Calculated properties

[DFT-PBEsol] CuAlAs2P2 (C2, no. 5), biaxial ε∥ = -0.5%, (001) plane: distance from As to its farthest first-shell neighbor = 2.540 Å, strain component in the direction normal to (001) = 0.238 %
[PBE+D3(BJ)] Al3B5As8 (Pm, no. 6), P = 3 GPa: distance from As to its farthest first-shell neighbor = 2.161 Å, volume strain εV = -3.590 %
[DFT-PBE] Y2GaIn2As (Amm2, no. 38), P = 1.5 GPa: distance from As to its farthest first-shell neighbor = 3.230 Å, volume strain εV = -2.276 %
[DFT (r2SCAN)] Ag3As (Pmm2, no. 25), biaxial ε∥ = +2%, (001) plane: distance from As to its farthest first-shell neighbor = 3.048 Å, strain component in the direction normal to (001) = -2.683 %
[DFT-PBE] AgCuMn2As2 (Pm, no. 6), ε_[100] = +0.75%, uniaxial: distance from As to its farthest first-shell neighbor = 2.853 Å, ⟨ε⊥⟩ = -0.206 %
[DFT (r2SCAN)] Nb2AsP (Pc), -0.5% uniaxial strain along [100]: distance from As to its farthest first-shell neighbor = 2.607 Å, ⟨ε⊥⟩ = 0.109 %
[DFT-PBEsol] ordered GaP0.5As0.5 (Cmm2, no. 35), ε_[100] = -1%, uniaxial: distance from As to its farthest first-shell neighbor = 2.445 Å, ⟨ε⊥⟩ = 0.229 %
[DFT (r2SCAN)] ordered Ta0.5Nb0.5As0.5P0.5 (Pmm2, no. 25): distance from As to its farthest first-shell neighbor = 2.616 Å